First-principles data

Task: estimate the ωB97M-V/SMD//B3LYP-D4 result for the wet-etch step in which water, with the help of H$_{3}$PO$_{4}$(aq), cleaves the B-O bond of B(OH)F-OSi(OH)$_{3}$ (model cluster for borosilicate glass) (3 additional explicit H₂O, etchant at 1 mol L⁻¹, associative reaction path) (remark: this method missed its lab check).
Answer: electronic energy of the third transition state (hydrogen transfer) with respect to the separated reactants -32.0 kJ mol⁻¹

Task: estimate the ωB97M-V/SMD//B3LYP-D4 result for the breaking of the Zr-O bond by aqueous F⁻ in zirconium silicate modeled as the cluster ZrF$_{3}$-OSi(OH)$_{3}$ (microsolvated by 3 extra waters, 1 mol/L etchant, metal binds the entering ligand first) (remark: this method missed its lab check; no saddle was found, so a constrained structure stands in for it; includes the metal's uptake of water; the metal may hold too few waters; forms with a further bridge, which can be much lower, were left out).
Answer: electronic energy of the third transition state (Zr–O bond breaking) with respect to the separated reactants -131.9 kJ mol⁻¹